First-principles data

According to LDA, TiHfBiLiO₆ (R3, no. 146) (remark: doubtful: the cell and its end members may not have kept one structure) has a mixing enthalpy with respect to R3 LiBiTi₂O₆ and R3 LiBiHf₂O₆ of 10.16 meV atom⁻¹.